Calculations on tungsten dioxide [P63/mmc, #194] with rev-vdW-DF2 (remark: without LO-TO splitting) yield a highest phonon wavenumber at q = 0 (without LO–TO splitting) of 709 cm-1.
Calculations on Ti2CuAl [Cmmm, #65] (+1.2% strain applied along the [100] axis) with DFT-PBEsol yield an electronic DOS in a window of about ±0.2 eV centered on the Fermi energy of 1.066 states/eV per atom, a Fermi-surface average of vF of 2.937 10⁵ m/s, a strain-induced change in total energy of 0.388 meV per atom and an applied uniaxial stress (σ > 0 for tension) of 0.836 GPa.
With DFT-PBEsol, we obtain for FePt2Ni [Pmmm, #47] (+2.4% strain applied along the [001] axis) a cell volume per atom of 13.2 Å3/atom.
With rSCAN, we obtain for Cd2Hg2Cl3I5 [Pmm2, #25] ((001)-plane biaxial strain: +3%) a theoretical bandgap energy of 1.47 eV.
Calculations on W4SSe7 [P3m1] with GFN1-xTB (tight binding) yield a cell volume per atom of 18.6 Å3/atom.
With PET-OMat-S (machine-learned potential), we obtain for K3RbSeTe4 [Imm2, #44] ((001)-plane biaxial strain: -1%) a strain-induced change in total energy of 0.695 meV per atom and an average in-plane stress (tensile positive) of -0.261 GPa.
With DFT-PBE, we obtain for Ba2SrTi3O9 [Pmm2, #25] (-1% strain applied along the [010] axis) a strain-induced change in total energy of 0.760 meV per atom and an applied uniaxial stress (σ > 0 for tension) of -1.917 GPa.
With DFT-r2SCAN, we obtain for Ga5InN6 [P3m1, #156] a harmonic mean of the directional hole effective masses of 0.540 m_0.
With PET-OMAD-S (machine-learned potential), we obtain for Sc2AlBN4 [P3m1, #156] (at 8 GPa) a cell volume per atom of 10.8 Å3/atom.
With DFT (LDA), we obtain for Na2MgZnAs2 [P-4m2, #115] ((001)-plane biaxial strain: -2%) a softest optical mode frequency at q = 0 (negative if unstable) of 107.0 cm-1.
Calculations on VTaO4 [I41md, #109] ((001)-plane biaxial strain: +2%) with PET-OMat-S (machine-learned potential) yield a cell volume per atom of 11.8 Å3/atom.
Calculations on ScInN2 [R-3m, #166] ((0001)-plane biaxial strain: -1%) with DFT-PBEsol yield a cell volume per atom of 11.7 Å3/atom.